{"formula": "BaRh2B2", "sg": "I4/mmm", "xc": "r2SCAN", "resistivity times mean free path along worst axis [×10⁻¹⁶ Ω m²]": 45.2}
{"formula": "Pd₄RhSb₃Sr₂", "sg": "P4̄m2", "xc": "r2SCAN", "resistivity times mean free path along worst axis [×10⁻¹⁶ Ω m²]": 37.7}
{"formula": "La₅Mg₃", "sg": "P4/mmm", "xc": "r2SCAN", "resistivity times mean free path along worst axis [×10⁻¹⁶ Ω m²]": 58.0, "spin polarisation of current [%]": 26}
{"formula": "Hf₂In₃Mg₃", "sg": "Pmmm", "xc": "r2SCAN", "resistivity times mean free path along worst axis [×10⁻¹⁶ Ω m²]": 21.8}